r2SCAN predicts that tetragonal Mn5Ga2Si (space group I4/mmm, no. 139) has a reflectance (450 nm) of 52 %, a reflectance (550 nm) of 52 %, a reflectance (633 nm) of 52 % and a reflectance (650 nm) of 52 %. r2SCAN gives orthorhombic Ca3Au9Sn2 (space group Immm, no. 71) a reflectance (450 nm) of 62 %, a reflectance (550 nm) of 68 %, a reflectance (633 nm) of 70 % and a reflectance (650 nm) of 71 %. r2SCAN predicts that tetragonal BaPdSn2Ge (space group I4mm, no. 107) has a reflectance (450 nm) of 57 %, a reflectance (550 nm) of 57 %, a reflectance (633 nm) of 53 % and a reflectance (650 nm) of 52 %. r2SCAN predicts that cubic scandium (space group Fm-3m, no. 225) has a reflectance (450 nm) of 42 %, a reflectance (550 nm) of 42 %, a reflectance (633 nm) of 46 % and a reflectance (650 nm) of 47 %. r2SCAN gives tetragonal LaPd2AlSn (space group P4/nmm, no. 129) a reflectance (450 nm) of 39 %, a reflectance (550 nm) of 58 %, a reflectance (633 nm) of 66 % and a reflectance (650 nm) of 67 %. r2SCAN+rVV10 predicts that Sr6Ge2ON (space group Fm-3m) has a reflectance (450 nm) of 32 %, a reflectance (550 nm) of 29 %, a reflectance (633 nm) of 24 % and a reflectance (650 nm) of 23 %. r2SCAN predicts that rhombohedral Mg4Pd5Sn6 (space group R3m, no. 160) has a reflectance (450 nm) of 45 %, a reflectance (550 nm) of 59 %, a reflectance (633 nm) of 70 % and a reflectance (650 nm) of 71 %. r2SCAN predicts that LaNiN (space group P42/mmc) has a reflectance (450 nm) of 42 %, a reflectance (550 nm) of 45 %, a reflectance (633 nm) of 48 % and a reflectance (650 nm) of 48 %. r2SCAN predicts that tetragonal CaYRhAg (space group P4mm, no. 99) has a reflectance (450 nm) of 43 %, a reflectance (550 nm) of 53 %, a reflectance (633 nm) of 62 % and a reflectance (650 nm) of 62 %. r2SCAN predicts that BaPdCuGe2 (space group I-4m2) has a reflectance (450 nm) of 47 %, a reflectance (550 nm) of 53 %, a reflectance (633 nm) of 56 % and a reflectance (650 nm) of 58 %. r2SCAN gives W3CoB3 (space group Cmcm) a reflectance (450 nm) of 53 %, a reflectance (550 nm) of 57 %, a reflectance (633 nm) of 58 % and a reflectance (650 nm) of 58 %. r2SCAN predicts that orthorhombic La3YIn2 (space group Pmc21, no. 26) has a reflectance (450 nm) of 54 %, a reflectance (550 nm) of 58 %, a reflectance (633 nm) of 60 % and a reflectance (650 nm) of 60 %. r2SCAN predicts that orthorhombic HfV5Mo6 (space group Immm, no. 71) has a reflectance (450 nm) of 55 %, a reflectance (550 nm) of 61 %, a reflectance (633 nm) of 60 % and a reflectance (650 nm) of 60 %. r2SCAN gives Sc3IrGaAl2Ge2 (space group Amm2) a reflectance (450 nm) of 50 %, a reflectance (550 nm) of 50 %, a reflectance (633 nm) of 48 % and a reflectance (650 nm) of 47 %. r2SCAN gives monoclinic Ho2Al3Si2 (space group C2/m, no. 12) a reflectance (450 nm) of 58 %, a reflectance (550 nm) of 57 %, a reflectance (633 nm) of 57 % and a reflectance (650 nm) of 57 %. r2SCAN predicts that MgAg6Sn2 (space group P42/mnm) has a reflectance (450 nm) of 66 %, a reflectance (550 nm) of 68 %, a reflectance (633 nm) of 71 % and a reflectance (650 nm) of 71 %. r2SCAN gives tetragonal MgNiRh2N (space group P4/mmm, no. 123) a reflectance (450 nm) of 42 %, a reflectance (550 nm) of 57 %, a reflectance (633 nm) of 62 % and a reflectance (650 nm) of 62 %. r2SCAN predicts that Sr2PdPtN (space group P4/mmm) has a reflectance (450 nm) of 50 %, a reflectance (550 nm) of 53 %, a reflectance (633 nm) of 52 % and a reflectance (650 nm) of 53 %. r2SCAN predicts that orthorhombic La3Ir2Ge3 (space group Cmcm, no. 63) has a reflectance (450 nm) of 47 %, a reflectance (550 nm) of 47 %, a reflectance (633 nm) of 45 % and a reflectance (650 nm) of 46 %. r2SCAN predicts that orthorhombic La3Au2Si3 (space group Cmcm, no. 63) has a reflectance (450 nm) of 42 %, a reflectance (550 nm) of 46 %, a reflectance (633 nm) of 47 % and a reflectance (650 nm) of 47 %. r2SCAN gives tetragonal Hf2MoAl (space group P4/mmm, no. 123) a reflectance (450 nm) of 54 %, a reflectance (550 nm) of 50 %, a reflectance (633 nm) of 46 % and a reflectance (650 nm) of 46 %. r2SCAN gives Ba4PtAg (space group P4/mmm) a reflectance (450 nm) of 11 %, a reflectance (550 nm) of 42 %, a reflectance (633 nm) of 61 % and a reflectance (650 nm) of 64 %. r2SCAN gives orthorhombic La6MgIn5 (space group Cmmm, no. 65) a reflectance (450 nm) of 59 %, a reflectance (550 nm) of 60 %, a reflectance (633 nm) of 55 % and a reflectance (650 nm) of 56 %. r2SCAN predicts that SrNi6In6 (space group Immm) has a reflectance (450 nm) of 49 %, a reflectance (550 nm) of 50 %, a reflectance (633 nm) of 56 % and a reflectance (650 nm) of 57 %. r2SCAN gives CsCl-type DyCd a reflectance (450 nm) of 47 %, a reflectance (550 nm) of 48 %, a reflectance (633 nm) of 51 % and a reflectance (650 nm) of 51 %. r2SCAN predicts that hexagonal ScRu6P4 (space group P-6m2, no. 187) has a reflectance (450 nm) of 54 %, a reflectance (550 nm) of 53 %, a reflectance (633 nm) of 52 % and a reflectance (650 nm) of 53 %. r2SCAN predicts that hexagonal Ti4GaC2Bi (space group P-6m2, no. 187) has a reflectance (450 nm) of 42 %, a reflectance (550 nm) of 50 %, a reflectance (633 nm) of 55 % and a reflectance (650 nm) of 56 %. r2SCAN gives monoclinic CuAu8Ge2 (space group C2/m, no. 12) a reflectance (450 nm) of 61 %, a reflectance (550 nm) of 66 %, a reflectance (633 nm) of 69 % and a reflectance (650 nm) of 69 %. r2SCAN gives orthorhombic RhPtGe2 (space group Pmn21, no. 31) a reflectance (450 nm) of 52 %, a reflectance (550 nm) of 51 %, a reflectance (633 nm) of 50 % and a reflectance (650 nm) of 50 %. r2SCAN predicts that orthorhombic Ca3Pd2Sn7 (space group Cmmm, no. 65) has a reflectance (450 nm) of 54 %, a reflectance (550 nm) of 54 %, a reflectance (633 nm) of 58 % and a reflectance (650 nm) of 60 %. r2SCAN gives orthorhombic Mg2Pd5As (space group Pbam, no. 55) a reflectance (450 nm) of 55 %, a reflectance (550 nm) of 60 %, a reflectance (633 nm) of 60 % and a reflectance (650 nm) of 61 %. r2SCAN gives CoNi5Pt2 (space group I4/mmm) a reflectance (450 nm) of 64 %, a reflectance (550 nm) of 69 %, a reflectance (633 nm) of 73 % and a reflectance (650 nm) of 73 %.